HSE06 hybrid DFT predicts that AlGa3N4 (Amm2) has a computed E_gap of 3.6 eV. Experimentally, Al0.25Ga0.75N (alloy) has an optical gap of 4.2 eV (film, nanostructure, 10 K, approximate absorption edge, waveguide layer in GaN quantum dot heterostructure, photoluminescence excitation).

HSE06 hybrid DFT gives Cu4TiTe4 (I-42m) a computed E_gap of 1.6 eV.